formula & case & theory & remark & result \\
\hline
rutile TiO$_2$/SnO$_2$ (100) superlattice & 1 and 3 cation planes in turn, stress-free, space group P2, the ideal rutile cell's axes, single domain at 0 K and fixed strain & r2SCAN+rVV10 with PBEsol's Born charges and ε∞ & this method missed its lab check; undoped rutile TiO2 comes out much too soft & relative permittivity perpendicular to the layers, evaluated between ±1 MV/cm 15.1; ΔP$_⊥$ at an out-of-plane field of 1 MV/cm 1.25 μC/cm²; W$_{st}$ (1 MV/cm, E ⊥ layers) 0.62 J/cm³ \\
anatase TiO2 with 2 B for Ti and 1 O vacancy in 12 formula units & lowest arrangement found, stress-free, space group P1, the ideal anatase cell's axes a ≤ b, single domain at 0 K and fixed strain & DFT (LDA) & the same calculation in r2SCAN+rVV10 missed its lab check & b-axis relative permittivity between −1 and +1 MV/cm 32.1; ΔP$_b$ at 1 MV/cm (stiffer polarity) 2.75 μC/cm²; dielectric energy density at 1 MV/cm applied in the less easily polarised sense of the b axis 1.37 J/cm³; electric-field-induced polarisation under 1 MV/cm in the more polarisable sense of the b axis 2.75 μC/cm²; stored energy density at 1 MV/cm along the b axis for the softer field polarity 1.38 J/cm³ \\
rutile TiO2 with 2 Lu for Ti and 1 O vacancy in 8 formula units & lowest arrangement found, stress-free, space group Imm2, the ideal rutile cell's axes a ≤ b, single domain at 0 K and fixed strain & r2SCAN+rVV10 with PBEsol's Born charges and ε∞ & this method missed its lab check; undoped rutile TiO2 comes out much too soft & differential permittivity along c averaged over fields from −1 to +1 MV/cm 38.3; P$_{ind}$ along c (E = 1 MV/cm) 3.30 μC/cm²; W$_{st}$ (1 MV/cm, E ∥ c) 1.64 J/cm³ \\
SrTiO$_3$–CaZrO$_3$ perovskite superlattice with (110) orientation & 1 and 1 cation planes in turn, stress-free, space group Ccc2, pseudocubic axes a ≤ b, single domain at 0 K and fixed strain & DFT-PBEsol & the same calculation in r2SCAN+rVV10 missed its lab check; the cell is polar, so this may be a frozen ferroelectric's response; omits the quantum motion that keeps real SrTiO3 non-polar & relative permittivity perpendicular to the layers, evaluated between ±1 MV/cm 54.2; ΔP$_⊥$ at an out-of-plane field of 1 MV/cm 4.71 μC/cm²; W$_{st}$ (1 MV/cm, E ⊥ layers) 2.33 J/cm³ \\
(Sc, F) co-doped anatase TiO$_2$ (1 Sc_Ti + 1 F_O in 16 f.u.) & lowest arrangement found, stress-free, space group Pmm2, the ideal anatase cell's axes a ≤ b, single domain at 0 K and fixed strain & DFT (LDA) & the same calculation in r2SCAN+rVV10 missed its lab check & b-axis relative permittivity between −1 and +1 MV/cm 56.7; induced polarization ΔP along b at E = 1 MV/cm 4.93 μC/cm²; dielectric energy density at an applied field of 1 MV/cm in the b direction 2.44 J/cm³ \\
rutile TiO2 with 1 Al for Ti and 1 Ta for Ti in 8 formula units & lowest arrangement found, (101) film clamped to the lattice of MoO2, space group P1, the ideal rutile cell's axes, single domain at 0 K and fixed strain & DFT-PBEsol & the same calculation in r2SCAN+rVV10 missed its lab check; for one orientation of the dopants; undoped rutile TiO2 comes out much too soft & effective dielectric constant perpendicular to the film plane over a ±1 MV/cm field range 106; change in out-of-plane polarization from 0 to 1 MV/cm, for the stiffer sign of the field 9.27 μC/cm²; dielectric energy storage density under 1 MV/cm perpendicular to the film for the stiffer field sign 4.34 J/cm³ \\
perovskite SrTiO3 with 1 Hf for Ti in 4 formula units & (001) film clamped to the lattice of SrVO3, space group P4, pseudocubic axes a ≤ b, single domain at 0 K and fixed strain & DFT (LDA) & the same calculation in r2SCAN+rVV10 missed its lab check; for one orientation of the dopants; the cell is polar, so this may be a frozen ferroelectric's response; omits the quantum motion that keeps real SrTiO3 non-polar & effective dielectric constant perpendicular to the film plane over a ±1 MV/cm field range 39.7; change in out-of-plane polarization from 0 to 1 MV/cm, for the stiffer sign of the field 3.29 μC/cm²; dielectric energy storage density under 1 MV/cm perpendicular to the film for the stiffer field sign 1.61 J/cm³ \\
perovskite SrTiO$_3$ with 1 Ti replaced by Hf in a supercell of 4 formula units & (111) film at 0% biaxial strain, space group P1, pseudocubic axes a ≤ b ≤ c, single domain at 0 K and fixed strain & DFT-PBEsol & the same calculation in r2SCAN+rVV10 missed its lab check; for one orientation of the dopants; seems to include a switch that may be irreversible; the cell is polar, so this may be a frozen ferroelectric's response; omits the quantum motion that keeps real SrTiO3 non-polar & effective dielectric constant perpendicular to the film plane over a ±1 MV/cm field range 169; change in out-of-plane polarization from 0 to 1 MV/cm, for the stiffer sign of the field 5.93 μC/cm²; dielectric energy storage density under 1 MV/cm perpendicular to the film for the stiffer field sign 2.87 J/cm³ \\
rutile TiO$_2$/SiO$_2$ (110) superlattice & 3 and 1 cation planes in turn, stress-free, space group Pmma, the ideal rutile cell's axes a ≤ b, single domain at 0 K and fixed strain & r2SCAN+rVV10 with PBEsol's Born charges and ε∞ & this method missed its lab check; functionals give different space groups; undoped rutile TiO2 comes out much too soft & relative permittivity perpendicular to the layers, evaluated between ±1 MV/cm 43.2; ΔP$_⊥$ at an out-of-plane field of 1 MV/cm 3.74 μC/cm²; W$_{st}$ (1 MV/cm, E ⊥ layers) 1.86 J/cm³ \\
Ruddlesden-Popper Sr$_3$Ti$_2$O$_7$ with 4 Sr replaced by Ca per 2 formula units & lowest arrangement found, stress-free, space group Cmc21, the ideal Ruddlesden-Popper cell's axes a ≤ b, single domain at 0 K and fixed strain & r2SCAN+rVV10 with PBEsol's Born charges and ε∞ & this method missed its lab check; seems to include a switch that may be irreversible; the cell is polar, so this may be a frozen ferroelectric's response & b-axis relative permittivity between −1 and +1 MV/cm 179; ΔP$_b$ at 1 MV/cm (stiffer polarity) 8.15 μC/cm²; dielectric energy density at 1 MV/cm applied in the less easily polarised sense of the b axis 3.63 J/cm³; electric-field-induced polarisation under 1 MV/cm in the more polarisable sense of the b axis 23.44 μC/cm²; stored energy density at 1 MV/cm along the b axis for the softer field polarity 4.14 J/cm³ \\
RP Sr$_2$TiO$_4$ & (001) film clamped to the lattice of SrVO3, space group I4/mmm, the ideal Ruddlesden-Popper cell's axes a ≤ b, single domain at 0 K and fixed strain & DFT (LDA) & the same calculation in r2SCAN+rVV10 missed its lab check & effective dielectric constant perpendicular to the film plane over a ±1 MV/cm field range 20.7; out-of-plane induced polarization at 1 MV/cm 1.74 μC/cm²; out-of-plane energy storage density at 1 MV/cm 0.87 J/cm³ \\
perovskite compound SrTiO$_3$ & (111) film at -0.5% biaxial strain, space group P1, pseudocubic axes a ≤ b ≤ c, single domain at 0 K and fixed strain & DFT-PBEsol & the same calculation in r2SCAN+rVV10 missed its lab check; functionals disagree on whether it's polar; seems to include a switch that may be irreversible; the cell is polar, so this may be a frozen ferroelectric's response; its symmetry isn't settled; omits the quantum motion that keeps real SrTiO3 non-polar & effective dielectric constant perpendicular to the film plane over a ±1 MV/cm field range 304; change in out-of-plane polarization from 0 to 1 MV/cm, for the stiffer sign of the field 18.18 μC/cm²; dielectric energy storage density under 1 MV/cm perpendicular to the film for the stiffer field sign 5.71 J/cm³ \\